DFT results

Compound & System & Method & Remark & Activation barrier from the adsorbed state [eV] \\
\hline
bare TiN(100) & reaction CCTBA → Co2(CO)6* + C6H10* (CCTBA = dicobalt hexacarbonyl tert-butylacetylene) at a full inhibitor layer of butanethiol (bound by BuSH → C4H9S* + ½ H2; 5.6 per nm²), less one molecule per cell,, 1.78 nm² cell & r2SCAN+rVV10 & not checked against measurements; a surface atom is drawn up, over an unknown barrier; from a constrained structure, not a true saddle; its electronic state is in doubt; the inhibitors move aside, over an unknown barrier; the reference layer relaxed to a lower form & 7.05 \\